Simulation summary

With DFT (PBEsol), we obtain for P replacing S (next to 1 Ag, 1 In and 2 Sb) in AgInSbS4 (Imma, No. 74) (sublattice concentration 1/16) a substitution energy of 1.02 eV.

With DFT (PBEsol), we obtain for Ru2Ir2Co3 (Cm, No. 8) a D(E) averaged from about 0.4 eV below to about 0.4 eV above E_F of 1.212 states/eV per atom, a near-E_F spin polarization of -19.00 % and a maximum local spin moment of 1.690 Bohr magnetons.

Calculations on a (110)-oriented film of BaSrIn (with a thickness of about 14 Å) with WC yield a work function φ of 1.75 eV.

Calculations on LiMg3Rh4Zn4 (Cm, No. 8) with r2SCAN meta-GGA yield an average distance d_avg from Mg to the 14 nearest atoms of 2.843 angstrom and an average distance d_avg from Li to the 14 nearest atoms of 2.819 angstrom.